- AlCuLaSi2 (space group I4mm): rVV10 formation energy -0.39 eV atom⁻¹
- PtCo3N (space group Pm-3m): HSE formation energy -0.14 eV atom⁻¹
- TiPt2S2Se4 (space group P3m1): HSE (remark: doubtful: it includes the strain energy of another functional's geometry) formation energy -0.75 eV atom⁻¹
- K5H4F (space group R-3m): HSE formation energy -0.73 eV atom⁻¹
- V2Mn3Al (space group P4/mmm): r²SCAN (remark: doubtful) formation energy -0.30 eV atom⁻¹
- IrMo2 (space group I4/mmm): HSE (remark: doubtful: it includes the strain energy of another functional's geometry) formation energy -0.12 eV atom⁻¹
- RhNaRb2I6 (space group P-3m1): r2SCAN+D3(BJ) formation energy -1.31 eV atom⁻¹
- AlTlZnSe3Te (space group P1): PET-OMAD-S (machine-learned potential) formation energy -0.47 eV atom⁻¹
- Ir4Mg3In5 (space group P-43m): r2SCAN+rVV10 formation energy -0.24 eV atom⁻¹
- Sn2CdBeP4 (space group I-4): r²SCAN formation energy -0.21 eV atom⁻¹
- Sb4Se4Br3Cl (space group Cm): DFT-LDA formation energy -0.57 eV atom⁻¹
- TaTiGe (space group I4/mmm): HSE formation energy -0.51 eV atom⁻¹